Computed values

r²SCAN+rVV10 on rescaled PBEsol geometries predicts that cleavage along a (0001) plane doped with Cd at Co sites in cobalt (Co) (P6₃/mmc) (4.78 Cd per nm² or 1 per 4 primitive cells of the plane, neutral cell, cut between atomic planes 1.98 Å apart) (remark: not checked against measurements) has a change in the rigid work of separation per Cd atom (from the pure crystal's) of -1.12 eV, a peak traction (in rigid separation, estimated at PBEsol's peak opening) of 30.3 GPa and a relative change in the peak traction (from the pure crystal's, estimated at PBEsol's peak opening) of -17.7 %.